DFT results

| Crystal | Space group | System | Functional | Result |
|---|---|---|---|---|
| ZnSnO3 | #155 | (0001)-plane biaxial strain: +2%, cell clamped out of plane | DFT-PBEsol | energy relative to the unstrained structure 10.93 meV per atom; average in-plane normal stress (+ tensile, − compressive) 7.739 GPa |
| zinc-blende BeO | - | under biaxial strain of +1.6% in the (111) plane | DFT (r2SCAN) | energy relative to the unstrained structure 5.618 meV per atom; average in-plane normal stress (+ tensile, − compressive) 8.483 GPa |
| AlGa3O6 | R3 | +0.8% biaxial strain in the (10-10) plane | DFT-PBEsol | energy relative to the unstrained structure 1.325 meV per atom; average in-plane normal stress (+ tensile, − compressive) 3.089 GPa |
| GaAl6PAs6 | Imm2 | +4.5% shear strain between [010] and [100] | PET-OMat-S+D3(BJ) (machine-learned potential) | energy relative to the unstrained structure 4.007 meV per atom; shear stress 1.248 GPa |
| ZrTiO4 | #141 | under biaxial strain of +1% in the (100) plane | rigid-ion Morse (force field) | energy relative to the unstrained structure 1.670 meV per atom; average in-plane normal stress (+ tensile, − compressive) 1.833 GPa |
| TaW6 | #69 | (010)-plane biaxial strain: +2%, cell clamped out of plane | EAM (force field) | energy relative to the unstrained structure 25.44 meV per atom; average in-plane normal stress (+ tensile, − compressive) 12.00 GPa |
| TaNbN2 | #38 | [100] axis strained uniaxially by +1% | MACE-MPA-0 (machine-learned potential) | energy relative to the unstrained structure 1.435 meV per atom; uniaxial stress σ (positive in tension) 4.292 GPa |
| Pb2MoWO8 | #82 | -3% strain along [110], no Poisson relaxation | DFT-PBE | energy relative to the unstrained structure 5.749 meV per atom; uniaxial stress σ (positive in tension) -4.107 GPa |